Computed values

We ran r2SCAN+rVV10 with HSE06 band edges on N_Se in AgAlTeSe (I212121) (under the most favorable growth conditions for the defect) and found that its formation energy with Fermi level in mid gap is 2.37 eV.
When V_Hg in ordered Hg0.125Cd0.875Te (F-43m) (under the most favorable growth conditions for the defect) is calculated with r2SCAN+rVV10 with HSE06 band edges (remark: further charges may be stable), the formation energy with Fermi level in mid gap is 1.17 eV.
When the La2MgO4(010) surface (Cmce) (top layer O, then La) is calculated with DFT (r2SCAN), the outer atoms move out from slab middle (O) is -0.01 Å.
We ran r2SCAN with HSE06 band edges on Al on Si's site in Ca2SiS4 (Pnma) and found that its emission width at 300 K (electron capture at charge 0) is 0.54 eV.
We ran r2SCAN with HSE06 band edges on Cl on O's site in Ba2Zr7O16 (R-3) (site 18f at 0.01 0.27 0.96) (remark: further charges may be stable) and found that its zero phonon line (hole capture at charge 0) is 4.67 eV, its relaxation energy (hole capture at charge 0) is 0.96 eV, its mean phonon energy (hole capture at charge 0) is 62 meV, its lower bound on the Huang Rhys factor (hole capture at charge 0) is 15.4, its classical barrier to nonradiative capture (hole capture at charge 0) is 3.58 eV and its emission peak if radiative (hole capture at charge 0) is 3.71 eV.
When the (001) surface of AgCu2PS4 (I-42m) (ending in half a plane of Cu over 2 S, from the bulk band edges) is calculated with DFT (r2SCAN), the electron affinity is 3.43 eV.
We ran r2SCAN+rVV10 on the C16H12NiO12(102) surface (P-1) (top layer H, then a half layer of H, O, O and CO2) and found that its surface energy is 0.22 J/m².
We ran r2SCAN+U on the BaNiO2(110) surface (Cmcm) (top layer Ba, then O) and found that its surface energy is 0.76 J/m².
When Ca_i in SrCa2P2 (P-3m1) (under the most favorable growth conditions for the defect) is calculated with r2SCAN+rVV10 with HSE06 band edges (remark: further charges may be stable), the formation energy with Fermi level at valence band top (charge +2) is -2.42 eV, the formation energy with Fermi level at valence band top (charge +1) is -0.34 eV and the formation energy with Fermi level at valence band top (charge 0) is 1.92 eV.
We ran hybrid DFT (HSE06) on H_i–F_i in germanium and found that its net spin moment (charge 0) is 0 μB.
When a dilute Sn solute in anti-CdI2-type tantalum hemicarbide is calculated with DFT (r2SCAN) (remark: it replaces Ta; with a chemical potential of -0.64 eV for the replaced atom), the heat of solution from its element is 2.93 eV.
We ran r2SCAN+rVV10 with HSE06 band edges on V_Al in Cs3Al2Sb3 (P21/m) (remark: further charges may be stable) and found that its emission width at 300 K (hole capture at charge 0) is 0.33 eV.